Calculated properties

diffusion of the pair of substitutional Sb and a vacancy on Si sites along the (101) twin boundary in C54 TiSi2, axes ordered a < b < c / PBEsol (remark: not checked against measurements) / defect segregation energy with respect to bulk TiSi2 (negative = bound): -1.11 eV